[SevenNet-0 (machine-learned potential)] Cd2SeTe in P3m1, Sb substituting for Se (site 3 of 3), 1 in 9: substitution energy = 1.05 eV